Formula, Symmetry, Case, Theory, Median mean free path (MFP) of heat-conducting phonons [nm], Thermal-conductivity-weighted median phonon group velocity [km/s], τ_median of heat-conducting phonons [ps]
SrCuCrS3, P21/m, at 300 K, r2SCAN meta-GGA, 37, 2.7, 12